Relaxed structures from a DFT study of interstitial O near the interface of orthorhombic Hf0.5Zr0.5O2(100) on amorphous SiO2

They can include metastable forms and reference structures, such as a clean host or a free molecule. Learned potentials proposed many of the starting structures, and made any amorphous part.

A periodic cell (Hf25O175Si37Zr25, charge -1, net moment 1 μB), relaxed in HSE06:
262
Lattice="11.3069 0 0 0.0483 11.343 0 0 0 25.8547" pbc="T T T"
O 9.706 7.998 0.009
O 2.884 6.076 0.069
O 11.212 10.307 0.052
O 6.733 1.112 0.213
O 4.972 7.71 0.244
O 9.311 1.899 0.272
O 0.384 6.828 0.288
O 7.293 8.878 0.282
O 2.457 10.975 0.346
O 4.924 4.185 0.407
Zr 9.151 4.137 0.949
Zr 2.423 1.867 0.984
Hf 1.146 5.051 1.004
Hf 3.564 9.339 1.031
Zr 11.298 8.627 1.184
Zr 4.633 5.902 1.256
Zr 6.838 10.722 1.288
Hf 10.465 0.632 1.449
Hf 5.918 2.822 1.369
Hf 8.242 7.406 1.398
O 4.253 1.661 1.822
O 8.795 10.773 1.764
O 10.938 3.742 1.863
O 6.585 6.23 1.867
O 1.871 8.492 1.868
O 7.688 3.352 2.434
O 5.324 10.108 2.403
O 0.927 1.106 2.483
O 2.02 3.401 2.505
O 3.143 5.591 2.569
O 8.89 5.631 2.596
O 9.916 7.952 2.554
O 4.16 7.925 2.658
O 11.032 10.251 2.695
O 6.48 1.042 2.768
O 0.699 6.194 2.931
O 5.288 4.083 3.014
O 7.5 8.701 2.974
O 3.019 10.782 3.023
O 9.79 1.664 3.108
Zr 4.597 0.533 3.627
Zr 0.258 2.866 3.635
Zr 7.058 5.14 3.646
Zr 2.426 7.356 3.607
Zr 9.271 9.71 3.724
Hf 7.951 1.835 4.03
Hf 3.431 4.1 4.001
Hf 10.301 6.325 4.024
Hf 5.658 8.608 3.96
Hf 1.263 10.903 3.987
O 3.534 2.021 4.487
O 10.36 4.276 4.539
O 5.841 6.556 4.478
O 1.273 8.814 4.502
O 8.125 11.125 4.541
O 0.522 1.297 5.037
O 5.085 10.359 5.025
O 7.309 3.583 5.061
O 2.776 5.833 5.079
O 9.586 8.11 5.057
O 1.694 3.568 5.249
O 8.483 5.844 5.229
O 3.961 8.098 5.266
O 10.735 10.389 5.279
O 6.213 1.31 5.357
O 4.697 4.285 5.717
O 0.211 6.556 5.712
O 6.983 8.838 5.669
O 2.503 11.113 5.708
O 9.191 2.05 5.759
Zr 2.321 1.818 6.292
Zr 9.116 4.1 6.307
Zr 4.587 6.357 6.28
Zr 0.087 8.644 6.276
Zr 6.87 10.901 6.293
Hf 10.374 0.646 6.617
Hf 8.127 7.442 6.6
Hf 3.662 9.694 6.614
Hf 5.862 2.901 6.668
Hf 1.369 5.15 6.655
O 6.434 6.258 7.119
O 1.929 8.596 7.142
O 4.144 1.771 7.201
O 10.951 4.01 7.185
O 8.687 10.855 7.188
O 0.835 1.147 7.585
O 9.905 7.968 7.642
O 5.416 10.252 7.647
O 7.633 3.452 7.722
O 3.144 5.687 7.67
O 11.04 10.232 7.835
O 1.997 3.412 7.945
O 8.78 5.705 7.855
O 4.278 7.999 7.871
O 6.533 1.177 7.991
O 0.764 6.287 8.342
O 7.531 8.591 8.325
O 9.785 1.776 8.425
O 5.253 3.986 8.422
O 3.083 10.842 8.371
Zr 6.953 5.23 8.926
Zr 2.511 7.441 8.888
Zr 9.237 9.745 8.893
Zr 4.76 0.653 8.964
Zr 0.196 2.888 8.956
Hf 10.223 6.423 9.195
Hf 1.239 10.814 9.153
Hf 5.713 8.713 9.294
Hf 7.947 1.935 9.362
Hf 3.436 4.04 9.362
O 5.72 6.624 9.689
O 1.216 8.766 9.662
O 10.342 4.359 9.854
O 3.562 1.981 10.003
O 8.322 11.286 9.983
O 0.682 1.219 10.078
O 2.741 5.83 10.248
O 9.613 8.162 10.233
O 5.193 10.481 10.232
O 7.325 3.714 10.415
O 8.433 5.971 10.417
O 10.731 10.386 10.377
O 3.904 8.21 10.549
O 6.213 1.463 10.638
O 1.62 3.542 10.637
O 7.034 8.964 10.944
O 4.681 4.318 11.046
O 11.32 6.551 11.028
O 2.28 10.84 11.127
O 9.174 2.213 11.152
Zr 4.455 6.416 11.45
Zr 2.19 1.546 11.516
Zr 9.062 4.274 11.52
Zr 0.126 8.669 11.465
Hf 9.976 0.403 11.685
Zr 6.735 10.968 11.69
Hf 8.237 7.558 11.846
Hf 1.221 5.248 11.876
Hf 5.917 3.055 12.116
O 6.383 6.377 12.156
O 1.817 8.239 12.29
Hf 3.332 9.507 12.366
O 0.294 1.469 12.559
O 10.861 3.953 12.585
O 8.44 11.135 12.606
O 2.995 5.823 12.822
O 9.894 8.18 12.882
O 3.463 0.976 12.977
O 8.784 5.804 13.01
O 10.939 10.325 12.967
O 6.068 1.272 13.138
O 5.17 10.391 13.086
O 7.465 3.811 13.234
O 4.62 7.738 13.188
O 1.904 3.261 13.281
Si 0.302 2.811 13.448
O 7.285 8.285 13.523
O 4.538 3.43 13.559
Si 6.11 7.232 13.574
Si 4.787 0.5 13.793
O 0.805 5.84 13.784
Si 10.326 9.261 14.052
Si 7.826 5.148 14.17
O 2.684 9.861 14.208
Si 2.279 6.136 14.327
Si 3.18 3.515 14.386
O 6.498 6.021 14.617
O 0.302 8.7 14.826
O 11.133 2.467 14.891
O 9.159 9.528 15.128
O 2.916 4.899 15.161
O 2.532 7.454 15.186
Si 1.853 8.941 15.243
O 4.751 0.631 15.416
O 2.914 2.367 15.486
O 8.685 4.943 15.514
O 0.438 0.126 16.203
Si 11.165 1.605 16.28
Si 4.124 1.801 16.387
O 9.477 7.299 16.476
O 9.588 1.509 16.629
O 5.159 3.05 16.564
Si 9.159 8.895 16.643
Si 9.428 5.711 16.761
O 1.796 9.476 16.765
O 10.83 4.956 17.052
O 0.627 2.6 17.299
O 7.723 9.092 17.424
O 10.34 9.66 17.404
O 7.558 2.849 17.464
Si 0.551 10.303 17.471
Si 6.113 3.428 17.817
O 3.642 1.399 17.882
Si 8.839 2.024 17.95
Si 11.16 3.755 18.12
O 6.165 5.005 18.18
O 8.676 5.476 18.154
O 0.61 0.093 18.674
O 9.833 3.03 18.735
O 8.42 0.749 18.821
Si 7.058 8.838 18.911
Si 7.37 5.715 19.034
O 0.765 9.026 18.977
O 5.576 2.621 19.103
O 7.278 7.287 19.246
O 5.464 9.028 19.221
O 0.734 4.246 19.345
Si 4.209 1.809 19.366
O 1.186 6.806 19.637
O 7.812 9.816 19.952
O 4.572 0.453 20.127
Si 8.644 11.181 20.137
Si 0.412 11.108 20.245
O 3.137 8.242 20.305
Si 1.484 8.311 20.337
O 3.313 2.678 20.41
Si 1.146 5.4 20.375
O 7.512 5.014 20.478
O 10.154 10.782 20.466
Si 4.637 8.663 20.598
O 1.454 9.998 20.751
O 2.61 5.091 20.973
O 0.713 0.996 21.246
O 5.082 4.409 21.177
O 8.023 0.732 21.341
Si 3.582 3.93 21.441
O 5.381 7.443 21.38
Si 4.523 0.099 21.706
Si 6.58 4.559 21.713
O 0.171 5.437 21.683
O 4.746 9.852 21.716
O 0.698 7.978 21.791
O 7.119 3.129 22.22
O 3.141 0.575 22.345
Si 7.179 1.533 22.421
O 5.704 0.884 22.501
Si 1.582 0.88 22.592
Si 0.367 6.694 22.696
O 6.522 5.685 22.889
Si 5.557 6.998 22.913
O 3.466 3.698 23.061
O 1.395 2.31 23.322
O 1.623 6.486 23.698
O 4.152 6.737 23.654
O 10.376 6.752 23.671
O 1.151 11.081 23.667
O 8.005 1.362 23.815
O 6.274 8.184 23.789
Si 2.599 2.944 24.209
Si 2.843 7.042 24.588
O 3.374 1.807 25.037
O 2.727 8.559 25.142
Si 7.919 1.925 25.293
Si 10.227 6.458 25.262
Si 5.928 8.706 25.257
Si 1.132 11.172 25.257
O 1.96 3.646 25.592
O 10.731 4.83 25.568
O 5.262 10.139 25.626
O 7.462 3.434 25.653
O 0.596 1.279 25.836
O 8.679 5.907 25.838

A periodic cell (Hf25O175Si37Zr25, charge -2), relaxed in HSE06:
262
Lattice="11.3069 0 0 0.0483 11.343 0 0 0 25.8547" pbc="T T T"
O 2.862 6.086 0.042
O 9.699 7.999 0.005
O 11.213 10.309 0.065
O 6.731 1.114 0.217
O 4.97 7.722 0.24
O 9.304 1.901 0.278
O 0.374 6.827 0.275
O 7.287 8.877 0.272
O 4.916 4.187 0.415
O 2.455 10.986 0.356
Zr 9.147 4.137 0.942
Zr 2.425 1.87 0.976
Hf 1.137 5.046 0.976
Hf 3.56 9.348 1.026
Zr 4.619 5.916 1.229
Zr 11.293 8.622 1.178
Zr 6.835 10.72 1.281
Hf 10.465 0.629 1.448
Hf 5.914 2.822 1.37
Hf 8.235 7.404 1.388
O 4.252 1.659 1.831
O 8.792 10.768 1.762
O 10.933 3.743 1.859
O 6.575 6.224 1.86
O 1.867 8.494 1.868
O 7.688 3.351 2.433
O 5.325 10.111 2.404
O 0.924 1.104 2.49
O 2.018 3.404 2.504
O 9.91 7.949 2.549
O 3.153 5.592 2.561
O 8.884 5.631 2.592
O 4.158 7.928 2.654
O 11.028 10.247 2.698
O 6.482 1.041 2.768
O 0.698 6.196 2.926
O 5.293 4.062 3.028
O 7.495 8.696 2.97
O 3.019 10.779 3.031
O 9.788 1.662 3.11
Zr 4.598 0.534 3.628
Zr 0.258 2.865 3.63
Zr 7.052 5.136 3.64
Zr 2.424 7.355 3.599
Zr 9.268 9.707 3.72
Hf 7.951 1.834 4.027
Hf 3.431 4.099 3.995
Hf 10.3 6.322 4.018
Hf 5.655 8.607 3.956
Hf 1.259 10.902 3.987
O 3.529 2.019 4.489
O 10.358 4.273 4.536
O 5.838 6.554 4.475
O 1.272 8.81 4.503
O 8.123 11.122 4.539
O 0.518 1.296 5.04
O 5.084 10.356 5.025
O 7.309 3.581 5.061
O 2.775 5.831 5.073
O 9.586 8.106 5.053
O 1.691 3.567 5.247
O 8.482 5.841 5.227
O 3.959 8.096 5.262
O 10.733 10.386 5.28
O 6.21 1.308 5.354
O 4.693 4.281 5.719
O 0.208 6.551 5.709
O 6.984 8.834 5.666
O 2.498 11.11 5.711
O 9.189 2.046 5.76
Zr 2.319 1.817 6.291
Zr 9.115 4.097 6.305
Zr 4.586 6.354 6.278
Zr 0.086 8.64 6.276
Zr 6.869 10.898 6.292
Hf 10.374 0.642 6.618
Hf 8.126 7.437 6.598
Hf 3.661 9.69 6.612
Hf 5.862 2.898 6.667
Hf 1.368 5.147 6.654
O 6.435 6.25 7.115
O 1.928 8.59 7.141
O 4.144 1.765 7.199
O 10.951 4.005 7.184
O 8.687 10.848 7.185
O 0.835 1.143 7.586
O 9.905 7.961 7.638
O 5.415 10.248 7.642
O 7.633 3.447 7.722
O 3.143 5.685 7.665
O 11.04 10.228 7.835
O 1.997 3.408 7.942
O 8.781 5.7 7.855
O 4.279 7.993 7.863
O 6.534 1.173 7.986
O 0.763 6.28 8.341
O 7.53 8.583 8.319
O 9.786 1.771 8.424
O 5.253 3.978 8.421
O 3.083 10.833 8.373
Zr 6.955 5.223 8.929
Zr 2.513 7.436 8.89
Zr 9.236 9.738 8.894
Zr 4.762 0.649 8.963
Zr 0.199 2.88 8.957
Hf 10.225 6.414 9.199
Hf 1.24 10.804 9.159
Hf 5.711 8.706 9.292
Hf 7.948 1.928 9.363
Hf 3.436 4.032 9.364
O 5.722 6.616 9.683
O 1.209 8.756 9.66
O 10.344 4.347 9.859
O 3.558 1.973 9.998
O 8.314 11.278 9.97
O 0.68 1.21 10.077
O 2.739 5.82 10.242
O 9.615 8.153 10.229
O 5.199 10.476 10.223
O 7.33 3.708 10.417
O 8.435 5.961 10.418
O 10.727 10.379 10.378
O 3.904 8.2 10.532
O 6.211 1.459 10.631
O 1.619 3.531 10.635
O 7.037 8.956 10.935
O 4.682 4.313 11.039
O 11.314 6.534 11.034
O 2.273 10.831 11.131
O 9.173 2.202 11.152
Zr 4.447 6.412 11.445
Zr 2.188 1.538 11.521
Zr 9.068 4.263 11.53
Zr 0.123 8.66 11.474
Hf 9.987 0.394 11.694
Zr 6.735 10.96 11.684
Hf 8.238 7.55 11.847
Hf 1.214 5.23 11.889
Hf 5.922 3.054 12.119
O 6.375 6.368 12.149
O 1.82 8.222 12.274
Hf 3.32 9.501 12.398
O 0.302 1.461 12.556
O 10.857 3.927 12.612
O 8.44 11.13 12.595
O 2.991 5.815 12.817
O 9.892 8.174 12.879
O 3.47 0.965 12.971
O 8.78 5.799 13.008
O 10.937 10.312 12.966
O 6.072 1.267 13.13
O 5.176 10.384 13.081
O 7.469 3.808 13.237
O 4.616 7.737 13.179
O 1.909 3.251 13.282
Si 0.308 2.785 13.48
O 4.542 3.431 13.548
O 7.277 8.28 13.51
Si 6.105 7.224 13.568
Si 4.794 0.493 13.792
O 0.805 5.829 13.787
Si 10.326 9.251 14.066
Si 7.829 5.147 14.18
O 2.669 9.854 14.213
Si 2.279 6.136 14.33
Si 3.188 3.512 14.387
O 6.491 6.015 14.609
O 0.306 8.681 14.817
O 11.18 2.404 14.919
O 9.138 9.51 15.11
O 2.924 4.898 15.156
O 2.539 7.457 15.168
Si 1.843 8.945 15.283
O 4.763 0.616 15.409
O 2.941 2.362 15.48
O 8.686 4.956 15.52
O 0.494 0.074 16.27
Si 11.227 1.54 16.338
Si 4.144 1.789 16.388
O 9.476 7.312 16.473
O 5.196 3.023 16.556
O 9.634 1.505 16.657
Si 9.149 8.915 16.652
Si 9.442 5.728 16.769
O 1.816 9.438 16.794
O 10.838 4.963 17.038
O 0.666 2.616 17.304
O 7.69 9.081 17.407
O 10.28 9.734 17.389
O 7.59 2.834 17.482
Si 0.569 10.181 17.656
Si 6.141 3.406 17.819
O 3.658 1.39 17.875
Si 8.887 2.023 17.973
Si 11.194 3.771 18.117
O 6.179 4.988 18.168
O 8.684 5.493 18.158
O 0.626 0.146 18.715
O 9.865 3.057 18.741
O 8.458 0.763 18.857
Si 7.056 8.848 18.91
O 0.675 9.081 18.943
Si 7.369 5.719 19.027
O 5.58 2.611 19.101
O 7.246 7.288 19.242
O 5.471 9.065 19.227
O 0.768 4.302 19.325
Si 4.206 1.806 19.364
O 1.232 6.864 19.65
O 7.842 9.81 19.938
O 4.564 0.458 20.137
O 3.106 8.34 20.245
Si 8.689 11.166 20.153
Si 1.42 8.46 20.268
Si 0.46 11.08 20.273
O 3.302 2.685 20.389
Si 1.174 5.464 20.359
O 7.506 5.016 20.472
O 10.182 10.769 20.514
Si 4.599 8.704 20.58
O 1.513 10.078 20.939
O 2.629 5.109 20.975
O 5.084 4.373 21.184
O 0.682 1.041 21.251
O 8.024 0.708 21.354
Si 3.57 3.927 21.428
O 5.322 7.456 21.362
Si 4.516 0.11 21.717
Si 6.58 4.556 21.708
O 0.19 5.464 21.669
O 0.569 8.04 21.722
O 4.755 9.866 21.73
O 7.145 3.136 22.226
O 3.155 0.615 22.377
Si 7.187 1.533 22.412
O 5.704 0.906 22.503
Si 1.568 0.842 22.565
Si 0.328 6.762 22.638
O 6.503 5.701 22.869
Si 5.53 7.011 22.886
O 3.443 3.689 23.052
O 1.384 2.26 23.352
O 1.592 6.592 23.657
O 4.142 6.745 23.661
O 10.351 6.753 23.654
O 1.156 11.058 23.677
O 8.004 1.362 23.818
O 6.258 8.191 23.774
Si 2.589 2.921 24.193
Si 2.82 7.069 24.564
O 3.393 1.822 25.056
Si 10.219 6.461 25.239
O 2.73 8.578 25.154
Si 5.922 8.713 25.24
Si 7.915 1.926 25.291
Si 1.132 11.173 25.255
O 1.95 3.64 25.583
O 10.722 4.828 25.558
O 5.263 10.146 25.625
O 7.456 3.434 25.656
O 0.592 1.278 25.846
O 8.673 5.907 25.832

A periodic cell (Hf25O175Si37Zr25, charge +1, net moment 1 μB), relaxed in HSE06:
262
Lattice="11.3069 0 0 0.0483 11.343 0 0 0 25.8547" pbc="T T T"
O 9.707 7.996 0.027
O 2.868 5.991 0.081
O 11.208 10.249 0.066
O 6.76 1.092 0.196
O 9.327 1.912 0.306
O 0.371 6.784 0.296
O 4.747 7.775 0.266
O 7.19 8.838 0.3
O 4.913 4.204 0.423
O 2.456 10.855 0.367
Zr 2.428 1.841 1.002
Zr 9.118 4.143 0.97
Hf 1.09 4.965 0.965
Zr 11.33 8.584 1.219
Zr 4.634 5.922 1.287
Zr 6.876 10.736 1.305
Hf 10.485 0.614 1.446
Hf 5.917 2.832 1.37
Hf 8.236 7.424 1.411
Hf 3.664 9.541 1.387
O 8.815 10.761 1.742
O 4.265 1.635 1.826
O 1.96 8.462 1.769
O 10.918 3.734 1.865
O 6.566 6.268 1.862
O 7.694 3.364 2.437
O 0.958 1.103 2.48
O 2.019 3.433 2.459
O 5.383 10.154 2.5
O 3.193 5.625 2.615
O 8.874 5.649 2.596
O 9.922 7.957 2.569
O 11.054 10.247 2.696
O 6.509 1.072 2.756
O 4.182 7.977 2.766
O 0.707 6.21 2.913
O 5.301 4.076 3.016
O 7.517 8.715 2.988
O 3.059 10.765 3.03
O 9.813 1.648 3.108
Zr 0.263 2.881 3.643
Zr 2.422 7.346 3.638
Zr 4.683 0.599 3.702
Zr 7.06 5.151 3.664
Zr 9.286 9.721 3.74
Hf 7.983 1.855 4.033
Hf 3.439 4.119 4.015
Hf 10.307 6.336 4.026
Hf 5.702 8.615 4.041
Hf 1.258 10.922 4.013
O 3.522 2.037 4.473
O 10.362 4.282 4.524
O 5.867 6.57 4.5
O 1.281 8.832 4.471
O 8.12 11.141 4.535
O 0.52 1.319 5.04
O 7.313 3.599 5.06
O 2.775 5.853 5.096
O 9.59 8.13 5.063
O 5.081 10.386 5.065
O 1.696 3.587 5.235
O 8.497 5.859 5.231
O 6.186 1.333 5.321
O 3.984 8.109 5.314
O 10.754 10.411 5.272
O 4.695 4.302 5.707
O 0.221 6.579 5.694
O 7.001 8.872 5.699
O 2.5 11.132 5.703
O 9.189 2.064 5.756
Zr 2.315 1.84 6.304
Zr 9.112 4.12 6.317
Zr 4.585 6.375 6.313
Zr 0.086 8.662 6.284
Zr 6.871 10.937 6.315
Hf 10.374 0.668 6.629
Hf 8.139 7.456 6.615
Hf 3.664 9.718 6.635
Hf 5.858 2.927 6.674
Hf 1.364 5.171 6.662
O 6.439 6.281 7.115
O 1.926 8.616 7.128
O 4.141 1.79 7.193
O 10.95 4.032 7.173
O 8.691 10.881 7.181
O 0.836 1.17 7.594
O 9.911 7.991 7.642
O 7.628 3.478 7.714
O 3.14 5.704 7.68
O 5.424 10.275 7.669
O 11.037 10.257 7.827
O 1.989 3.433 7.936
O 8.779 5.729 7.853
O 4.271 8.026 7.879
O 6.531 1.202 7.963
O 0.755 6.313 8.329
O 7.533 8.606 8.329
O 9.782 1.808 8.412
O 5.242 4.01 8.405
O 3.077 10.872 8.37
Zr 6.943 5.264 8.926
Zr 2.5 7.479 8.886
Zr 9.23 9.773 8.897
Zr 4.756 0.679 8.973
Zr 0.184 2.926 8.961
Hf 10.218 6.455 9.197
Hf 1.228 10.858 9.154
Hf 7.943 1.966 9.349
Hf 5.707 8.748 9.296
Hf 3.423 4.076 9.353
O 1.206 8.806 9.648
O 5.7 6.653 9.667
O 10.324 4.396 9.841
O 3.555 2.014 10.01
O 8.316 11.323 9.965
O 0.645 1.259 10.095
O 2.72 5.868 10.24
O 9.605 8.195 10.233
O 5.166 10.511 10.252
O 7.306 3.743 10.391
O 8.417 6.011 10.411
O 10.721 10.419 10.361
O 3.882 8.249 10.521
O 6.201 1.485 10.604
O 1.612 3.577 10.626
O 7.035 9.013 10.933
O 4.665 4.37 11.022
O 11.316 6.597 11.016
O 9.159 2.257 11.136
O 2.259 10.889 11.108
Zr 4.433 6.466 11.426
Zr 2.174 1.582 11.52
Zr 9.031 4.317 11.508
Zr 0.127 8.71 11.452
Hf 9.982 0.453 11.66
Zr 6.737 11.002 11.689
Hf 8.23 7.612 11.841
Hf 1.223 5.298 11.852
Hf 5.868 3.07 12.064
O 6.361 6.497 12.117
O 1.819 8.291 12.28
Hf 3.339 9.564 12.346
O 10.847 4.023 12.544
O 0.268 1.526 12.582
O 8.455 11.171 12.587
O 3.006 5.853 12.815
O 9.881 8.239 12.887
O 10.97 10.376 12.932
O 3.451 0.988 12.976
O 8.719 5.854 13.002
O 6.066 1.307 13.111
O 4.574 7.841 13.134
O 5.176 10.43 13.096
O 7.377 3.872 13.164
O 1.891 3.296 13.278
Si 0.279 2.894 13.421
O 4.512 3.438 13.534
Si 6.06 7.351 13.533
O 7.27 8.364 13.528
Si 4.792 0.542 13.789
O 0.805 5.889 13.751
Si 10.329 9.341 14.018
Si 7.666 5.218 14.089
O 2.686 9.899 14.2
Si 2.277 6.154 14.31
Si 3.169 3.54 14.381
O 6.347 6.095 14.544
O 0.288 8.759 14.818
O 11.085 2.635 14.88
O 9.198 9.712 15.11
O 2.902 4.923 15.155
O 2.531 7.471 15.176
Si 1.858 8.946 15.192
O 4.782 0.698 15.412
O 2.923 2.407 15.506
O 8.434 5.004 15.476
O 0.384 0.253 16.017
Si 11.12 1.741 16.217
O 9.289 7.419 16.349
Si 4.164 1.867 16.385
O 10.727 5.083 16.408
O 9.58 1.579 16.644
O 5.183 3.135 16.553
Si 9.27 5.831 16.587
Si 9.141 9.018 16.588
O 1.769 9.506 16.727
Si 0.528 10.441 17.174
O 0.645 2.573 17.324
O 7.607 3.036 17.446
O 7.743 9.273 17.408
O 10.423 9.638 17.383
O 0.096 5.168 17.667
Si 6.137 3.56 17.788
O 3.719 1.455 17.896
Si 8.827 2.145 17.943
O 6.216 5.143 18.146
O 8.775 5.541 18.084
Si 0.024 3.658 18.337
O 0.816 11.235 18.557
O 8.273 0.891 18.77
O 9.887 3.061 18.775
Si 7.099 8.925 18.877
Si 7.465 5.805 18.979
O 5.62 2.756 19.089
O 7.418 7.386 19.195
O 5.49 9.009 19.187
Si 4.308 1.863 19.369
O 0.931 3.966 19.613
O 1.382 6.718 19.736
O 7.784 9.932 19.938
Si 0.37 10.798 20.047
O 4.722 0.513 20.129
O 0.672 9.23 20.116
Si 8.582 11.322 20.065
O 10.123 11.014 20.274
O 7.564 5.099 20.425
O 3.404 2.669 20.463
Si 1.252 5.276 20.473
O 3.165 8.581 20.468
Si 1.641 8.066 20.602
Si 4.761 8.748 20.625
O 1.072 0.336 21.161
O 2.683 5.065 21.164
O 8.075 0.834 21.33
O 5.169 4.398 21.282
O 5.335 7.433 21.378
Si 3.683 3.877 21.535
O 0.106 5.425 21.618
Si 4.735 0.147 21.708
Si 6.697 4.632 21.703
O 5.107 9.92 21.693
O 1.176 7.759 22.142
O 7.317 3.248 22.234
O 3.328 0.381 22.417
Si 7.296 1.655 22.436
O 5.798 1.061 22.514
Si 1.754 0.606 22.581
Si 0.435 6.464 22.808
O 6.646 5.781 22.862
Si 5.553 6.977 22.908
O 3.519 3.565 23.124
O 1.466 2.09 23.172
O 4.148 6.501 23.571
O 10.434 6.736 23.699
O 1.269 10.892 23.704
O 8.102 1.411 23.822
O 1.596 5.836 23.751
O 6.077 8.207 23.841
Si 2.562 2.791 24.179
Si 2.81 6.622 24.456
O 2.414 8.222 24.755
O 3.329 1.681 25.047
Si 7.949 1.928 25.312
Si 10.207 6.449 25.293
Si 5.784 8.722 25.327
Si 1.149 11.085 25.284
O 1.907 3.543 25.532
O 10.691 4.8 25.559
O 7.453 3.427 25.667
O 5.187 10.175 25.75
O 0.615 1.207 25.814
O 8.66 5.913 25.844
